DFT results

initially bare amorphous HfO2, then modified (O replaced by 2 Cl: 5.0 per nm²), recoil ejection of HfCl3 from the surface, kick along the outward normal to the group HfCl3 as a whole, which has 1 Hf-O and 2 Hf-Cl bonds to the surface and whose Hf lies 1.94 Å below the highest atom, 1.19 nm² cell at 0 K, one trajectory after a recoil of 2.429 eV
functional: r2SCAN molecular dynamics
remark: may be off, as the trajectory didn't conserve energy well; a learned potential made the glass
change in potential energy ΔU at t = 41.04 fs: 0.51 eV
change in potential energy ΔU at t = 92.04 fs: 0.89 eV
change in potential energy ΔU at t = 152.04 fs: 1.40 eV
change in potential energy ΔU at t = 239.04 fs: 1.56 eV
change in potential energy ΔU at t = 356.03 fs: 1.65 eV
change in potential energy ΔU at t = 500.03 fs: 1.64 eV